DFT results

Q: What does r2SCAN give for ordered Mg0.8Zn0.2 (space group No. 87)?
A: The unscreened plasma energy of free electrons is 7.71 eV, the least unscreened plasma energy over polarisations is 7.54 eV, the lowest plasmon is 11.30 eV, the plasmonic quality −ε1/ε2 at 633 nm is 2.9, the sunlight absorbed by an opaque piece is 10 % and the daylight through a 10 nm film is 21 %.